Calculated properties

We ran r²SCAN on a random mixed crystal of Zr₀.₂₅Hf₀.₇₅CuSi₂ [P4/nmm, #129] and found that its E_form is -0.49 eV/atom. We ran r²SCAN on Hf3ZrGa2 [Fmm2] and found that its E_form is -0.48 eV/atom.